hexagonal TiVB4 (space group P6/mmm) / GGA-PBEsol / phonon-induced electrical resistivity parallel to the basal plane at 300 K: 7.137 μΩ cm / e-ph resistivity at 300 K (I ∥ c): 8.170 μΩ cm / electron-phonon interaction constant lambda: 0.277 / mean free path of electrons at 300 K: 13.10 nm
tetragonal YPt3Ge (space group P4mm) / HSE / calculated Eg: 0.0 eV